We ran r2SCAN+rVV10 + harmonic transition-state theory on rescaled r2SCAN geometries and vibrations on migration of the P interstitial in NiAl in Pm-3m (at 1 bar P2, assuming a dilute solution and no compound formation) (remark: not checked against measurements) and found that its base-10 logarithm of the permeability in atoms per meter per second at 100 °C is -28.2, its base-10 logarithm of the permeability in atoms per meter per second at 400 °C is -7.7 and its base-10 logarithm of the permeability in atoms per meter per second at 800 °C is 1.7.
We ran RPBE + harmonic transition-state theory on rescaled r2SCAN geometries and vibrations on migration of the C interstitial in CoSi in P213 (CH4 and H2 partial pressures of 1 bar each, dilute-solution approximation, compound formation neglected) (remark: not checked against measurements) and found that its base-10 logarithm of the permeability in atoms per meter per second at 100 °C is -47.8, its base-10 logarithm of the permeability in atoms per meter per second at 400 °C is -14.2 and its base-10 logarithm of the permeability in atoms per meter per second at 800 °C is 1.6.
When migration of the Cl interstitial in Pt in Fm-3m (HCl and H2 partial pressures of 1 bar each, dilute-solution approximation, compound formation neglected) is calculated with PBEsol + harmonic transition-state theory on rescaled r2SCAN geometries and vibrations (remark: not checked against measurements; run without spin, though r2SCAN would give the crystal moments; the small cell strains the interstitial, raising its energy; the small cell strains the saddle, raising its energy), the base-10 logarithm of the permeability in atoms per meter per second at 100 °C is -81.7, the base-10 logarithm of the permeability in atoms per meter per second at 400 °C is -37.6 and the base-10 logarithm of the permeability in atoms per meter per second at 800 °C is -17.1.
We ran r2SCAN + harmonic transition-state theory on migration of the B interstitial in TaN in P-6m2 (at rest B takes a site of N and pushes that atom out, in the fastest direction, within the (001) plane, under 1 bar each of B2H6 and H2, as if the solution stayed dilute and no compound formed) (remark: not checked against measurements; reaching this path from the most stable site may cost more) and found that its base-10 logarithm of the permeability in atoms per meter per second at 100 °C is -54.6, its base-10 logarithm of the permeability in atoms per meter per second at 400 °C is -18.0 and its base-10 logarithm of the permeability in atoms per meter per second at 800 °C is -0.9.
When migration of the N interstitial in Zr in P63/mmc (along the fastest axis, almost isotropic, NH3 and H2 partial pressures of 1 bar each, dilute-solution approximation, compound formation neglected) is calculated with RPBE + harmonic transition-state theory on rescaled r2SCAN geometries and vibrations (remark: the same calculation in r2SCAN missed its lab check on diffusivities; beyond the dilute limit, so only a formal value), the base-10 logarithm of the permeability in atoms per meter per second at 100 °C is 32.2, the base-10 logarithm of the permeability in atoms per meter per second at 400 °C is 28.5 and the base-10 logarithm of the permeability in atoms per meter per second at 800 °C is 27.0.
When migration of the He interstitial in Ir in Fm-3m (at 1 bar He, assuming a dilute solution and no compound formation) is calculated with PBEsol + harmonic transition-state theory on rescaled r2SCAN geometries and vibrations (remark: not checked against measurements), the base-10 logarithm of the permeability in atoms per meter per second at 100 °C is -75.0, the base-10 logarithm of the permeability in atoms per meter per second at 400 °C is -34.2 and the base-10 logarithm of the permeability in atoms per meter per second at 800 °C is -15.4.
We ran r2SCAN + harmonic transition-state theory on migration of the F interstitial in Ru2Al3 in I4/mmm (direction of maximum diffusivity, lying in (001), in 1 bar HF + 1 bar H2, extrapolated from the dilute limit ignoring compound formation) (remark: not checked against measurements; the barrier differs much at the rougher settings that chose the path) and found that its base-10 logarithm of the permeability in atoms per meter per second at 100 °C is -23.9, its base-10 logarithm of the permeability in atoms per meter per second at 400 °C is -5.4 and its base-10 logarithm of the permeability in atoms per meter per second at 800 °C is 3.2.
We ran r2SCAN + harmonic transition-state theory on migration of the Br interstitial in CuAl2 in I4/mcm (parallel to [001] (fastest direction), Br2 pressure of 1 bar, dilute-solution approximation, ignoring compound precipitation) (remark: not checked against measurements; the small cell strains the interstitial, raising its energy; the small cell strains the saddle, raising its energy; the whole cell distorts at a saddle, so it may depend much on the cell's size; one saddle of the network is mostly a move of host atoms, with an assumed prefactor; one hop wasn't confirmed by a DFT saddle, so a barrier may be higher) and found that its base-10 logarithm of the permeability in atoms per meter per second at 100 °C is -34.7, its base-10 logarithm of the permeability in atoms per meter per second at 400 °C is -11.3 and its base-10 logarithm of the permeability in atoms per meter per second at 800 °C is -0.4.
When migration of the F interstitial in Mo3Si in Pm-3n (HF and H2 partial pressures of 1 bar each, dilute-solution approximation, compound formation neglected) is calculated with RPBE + harmonic transition-state theory on rescaled r2SCAN geometries and vibrations (remark: not checked against measurements), the base-10 logarithm of the permeability in atoms per meter per second at 100 °C is -53.9, the base-10 logarithm of the permeability in atoms per meter per second at 400 °C is -22.0 and the base-10 logarithm of the permeability in atoms per meter per second at 800 °C is -7.2.
When migration of the S interstitial in TiN in Fm-3m (at rest S takes a site of N and pushes that atom out, under 1 bar each of H2S and H2, as if the solution stayed dilute and no compound formed) is calculated with RPBE + harmonic transition-state theory on rescaled r2SCAN geometries and vibrations (remark: not checked against measurements; the small cell strains the interstitial, raising its energy; the small cell strains the saddle, raising its energy), the base-10 logarithm of the permeability in atoms per meter per second at 100 °C is -114.3, the base-10 logarithm of the permeability in atoms per meter per second at 400 °C is -54.4 and the base-10 logarithm of the permeability in atoms per meter per second at 800 °C is -26.5.
When O migration by the interstitial mechanism in Ti2AlC in P63/mmc (in the fastest direction, within the (001) plane, under 1 bar each of H2O and H2, as if the solution stayed dilute and no compound formed) is calculated with RPBE + harmonic transition-state theory on rescaled r2SCAN geometries and vibrations (remark: not checked against measurements; one saddle of the network is mostly a move of host atoms, with an assumed prefactor; reaching this path from the most stable site may cost more; beyond the dilute limit, so only a formal value), the base-10 logarithm of the permeability in atoms per meter per second at 100 °C is 18.5, the base-10 logarithm of the permeability in atoms per meter per second at 400 °C is 19.4 and the base-10 logarithm of the permeability in atoms per meter per second at 800 °C is 19.9.
When migration of the O interstitial in Ni in Fm-3m (ferromagnetic state, O2 pressure of 1 bar, extrapolated from the dilute limit, ignoring compound formation) is calculated with RPBE + harmonic transition-state theory (remark: this method missed its lab check on diffusivities), the base-10 logarithm of the permeability in atoms per meter per second at 100 °C is -2.3, the base-10 logarithm of the permeability in atoms per meter per second at 400 °C is 6.8 and the base-10 logarithm of the permeability in atoms per meter per second at 800 °C is 11.0.